Simulation summary

DFT-PBEsol gives BaTa2O6 (Pbam) a lowest q = 0 optical phonon frequency ν_opt (minus sign if imaginary) of 53.32 cm⁻¹ and an average high-frequency dielectric constant of 4.980.

DFT-PBEsol predicts that RuFe2Pd (P4/mmm) (remark: not the ground state; without LO-TO splitting) has a highest optical phonon frequency at Γ of 237 cm⁻¹.

DFT (LDA) predicts that Pb substituting for Sn in Fe3Sn (P63/mmc) (25% Pb) has an electronic DOS in a window of about ±0.4 eV centered on the Fermi energy of 0.804 states/eV per atom, a spin polarization ratio near the Fermi energy of -20.90 %, a net spin magnetization integrated over the cell of 26.54 μB and a largest local spin magnetic moment μ_spin of 2.251 μB.

MACE-MPA-0 (machine-learned potential) gives the (010) surface plane of β-NaFeO2-type ZnGeN2 (film thickness 12.8 Å) a surface energy of 1.6 J m⁻².

PBE+D3(BJ) predicts that a 2D sheet of Bi2Br3I3 (Cm) (2-layer slab) (remark: doubtful) has an ionization energy of 6.4 eV.

DFT (LDA) gives the (11-20) surface plane of ilmenite-type MgSnO3 (film thickness 10.6 Å) an ionization energy of 7.1 eV.

vdW-DF-cx predicts that the (100) surface plane of TaNi3 (Pmmn) (film thickness 8.4 Å) (remark: doubtful: it includes the strain energy of another functional's geometry) has a surface energy of 3.0 J m⁻².

DFT-PBEsol predicts that a neutral Nb antisite on the Te site (next to 2 Nb and 1 W) in a sheet of WNbTe4 (36-atom host supercell) has an electronic DOS in a window of about ±0.4 eV centered on the Fermi energy of 0.484 states/eV per atom.

DFT-PBEsol gives the (11-20) surface plane of HfTaCN (R3m) (film thickness 7.9 Å) a work function Φ of 3.6 eV.

WC predicts that the (11-20) surface plane of AlInO3 (R3c) (film thickness 10.3 Å) has an ionization energy of 6.6 eV.

DFT-PBE predicts that the (001) surface plane of NaGdO2 (I4_1/amd) (film thickness 5.3 Å) has an electron affinity of 1.6 eV.

MACE-MPA-0 (machine-learned potential) gives TiGeO4 (Cmmm) a Hill shear modulus of 111.4 GPa and a polycrystalline Young's modulus (Hill) of 279.2 GPa.